DFT results

At the PBEsol level, AuPd2Zr (I4/mmm, #139) shows a softest optical mode frequency at q = 0 (negative if unstable) of 124.4 1/cm.

According to PET-MAD-S 1.6 (machine-learned potential), HfAuZn4 (P6/mmm) has a softest optical mode frequency at q = 0 (negative if unstable) of 72.18 1/cm.

At the PBEsol level, Y5CN4 (R-3m) shows a softest optical mode frequency at q = 0 (negative if unstable) of 90.12 1/cm.

According to PBEsol, Ni4Pd3 (R3m, #160) has a softest optical mode frequency at q = 0 (negative if unstable) of 53.94 1/cm.

At the PBEsol level, BaMn2C2 (I4/mmm) shows a softest optical mode frequency at q = 0 (negative if unstable) of 80.21 1/cm.

At the PET-OMat-S (machine-learned potential) level, SrCa2Ga (P4/mmm) shows a softest optical mode frequency at q = 0 (negative if unstable) of 55.07 1/cm.

According to EAM (force field), NiFeTi4 (P4/mmm, #123) has a softest optical mode frequency at q = 0 (negative if unstable) of 124.3 1/cm.

At the PBEsol level, ZnHgCdSe3 (Cm, #8) shows a softest optical mode frequency at q = 0 (negative if unstable) of 29.62 1/cm.

At the PET-OMat-S (machine-learned potential) level, Mn2YB2 (I4/mmm, #139) shows a softest optical mode frequency at q = 0 (negative if unstable) of 173.7 1/cm.

At the PBEsol level, Au4Ta (I4/mmm, #139) shows a softest optical mode frequency at q = 0 (negative if unstable) of 49.99 1/cm.

According to SevenNet-l3i5 (machine-learned potential), Ca5Mg (P4/mmm) (remark: doubtful: it relaxed to a cell whose proportions differ from the given one's by over 8%) has a softest optical mode frequency at q = 0 (negative if unstable) of 52.03 1/cm.

According to EAM (force field), Al8Ti (I4/mmm, #139) has a softest optical mode frequency at q = 0 (negative if unstable) of 171.5 1/cm.